DFT results

Crystal	Space group	Case	Functional	Result
ordered Ba0.5Sr0.5TiO3	Imm2	biaxially strained by +1.5% in the (001) plane, cell otherwise fixed	PBEsol	mean distance to the nearest neighbour 2.059 Å; shortest distance from Ba to its first shell of neighbours 2.726 Å; longest distance from Ba to its first shell of neighbours 2.868 Å
CdSnTeSe	P-6m2	-	rev-vdW-DF2	volume 37 Å³/atom